Calculated properties

compound, space group, functional, remark, result, measured
orthorhombic ordered Sn0.5Ge0.5S, Pmc21, hybrid DFT (HSE06), -, calculated least direct gap 0.92 eV, -
trigonal K3BiV2O8, P-3m1, hybrid DFT (HSE06), -, calculated least direct gap 4.51 eV, -
monoclinic Li2HfS3, P21/m, hybrid DFT (HSE06), -, calculated least direct gap 2.21 eV, -
trigonal lithium aluminum disulfide, P3221, DFT (r2SCAN), -, calculated least direct gap 4.26 eV, -
PbB26O40, C2, hybrid DFT (HSE06), -, calculated least direct gap 5.43 eV; calculated band gap with spin-orbit coupling 4.29 eV; density 2.78 g/cm³; energy above competing phases 15 meV/atom, -
rhombohedral MnCrO3, R3, r²SCAN+U, -, calculated least direct gap 1.29 eV, -
orthorhombic CsTaB2O6, Pmn21, hybrid DFT (HSE06), -, calculated least direct gap 5.29 eV, -
orthorhombic Na2Pd3O4, Immm, hybrid DFT (HSE06), -, calculated least direct gap 1.97 eV; density 6.49 g/cm³, "density 6.5 g/cm³ (orthorhombic, X-ray density, X-ray diffraction)"
orthorhombic MnFeBO4, Pnma, hybrid DFT (HSE06), -, calculated least direct gap 2.16 eV; density 4.65 g/cm³, -
perovskite sodium iron trifluoride, -, r²SCAN+U, -, calculated least direct gap 3.02 eV, -
monoclinic TlHgO2Cl, C2/m, hybrid DFT (HSE06), -, calculated least direct gap 1.98 eV; density 7.99 g/cm³, -
rhombohedral KPS3, R3m, hybrid DFT (HSE06), -, calculated least direct gap 3.53 eV, -
SrF2, Pnma, hybrid DFT (HSE06), -, calculated least direct gap 9.31 eV; density 4.65 g/cm³; energy above competing phases 47 meV/atom, "SrF2 (fluorite, Fm-3m): density 4.24 g/cm³"
Nowotny–Juza lithium zinc arsenide, -, hybrid DFT (HSE06), -, calculated least direct gap 1.52 eV; density 4.68 g/cm³; energy above competing phases -118 meV/atom, "band gap 1.5 eV (direct), density 4.58 g/cm³ (zincblende)"
rhombohedral Li3Lu3Te2O12, R3, hybrid DFT (HSE06), -, calculated least direct gap 5.09 eV; density 7.05 g/cm³, -
K2Sr3Si8, R-3m, hybrid DFT (HSE06), -, calculated least direct gap 1.68 eV, -
orthorhombic magnesium orthosilicate, Cmc21, r²SCAN0, -, calculated least direct gap 8.35 eV; density 3.93 g/cm³; energy above competing phases 205 meV/atom, "Mg2SiO4 (forsterite, Pnma): band gap 8.7 eV (300 K, normal-incidence specular reflectance), density 3.222 g/cm³"
tetragonal lutetium oxyhydride, P4/nmm, hybrid DFT (HSE06), -, calculated least direct gap 3.22 eV, -
LiEuAlF6, P-31c, DFT (r2SCAN), -, calculated least direct gap 1.02 eV, -
KY(SO4)2, C2/m, hybrid DFT (HSE06), -, calculated least direct gap 7.41 eV; density 2.66 g/cm³; energy above competing phases -8 meV/atom, -
RbAgCuCl3, P21, hybrid DFT (HSE06), -, calculated least direct gap 2.66 eV; density 3.47 g/cm³; energy above competing phases 9 meV/atom, -
rock-salt ScN, Fm-3m, hybrid DFT (HSE06), -, calculated least direct gap 2.01 eV, smallest direct gap 2.1 eV (rock-salt)
orthorhombic MgBeO2, Pna21, hybrid DFT (HSE06), -, calculated least direct gap 6.55 eV, -
cubic IrAsSe, P213, hybrid DFT (HSE06), -, calculated least direct gap 2.53 eV, -
HfO(OH)Cl, P3m1, DFT (r2SCAN), -, calculated least direct gap 3.90 eV; calculated band gap with spin-orbit coupling 3.11 eV, -
orthorhombic CoScTaO5, Cmc21, DFT (PBE), -, calculated least direct gap 0.90 eV, -
rhombohedral RbBiSe2, R-3m, hybrid DFT (HSE06), -, calculated least direct gap 2.10 eV, -
orthorhombic PbAuCl2F, Cmme, hybrid DFT (HSE06), -, calculated least direct gap 2.81 eV; density 6.33 g/cm³; energy above competing phases 34 meV/atom, -
tetragonal HoBi2O4Br, P4/mmm, DFT (PBE), 4f levels left out, calculated least direct gap 1.75 eV, -
LaLu3O6, R-3, r²SCANh, -, calculated least direct gap 5.53 eV; density 8.76 g/cm³; energy above competing phases 66 meV/atom, -
rhombohedral Lu3O2NSe, R3m, DFT (r2SCAN), -, calculated least direct gap 2.77 eV, -
wurtzite-stannite Cu2HgSiS4, -, hybrid DFT (HSE06), -, calculated least direct gap 1.68 eV; calculated band gap with spin-orbit coupling 1.68 eV, -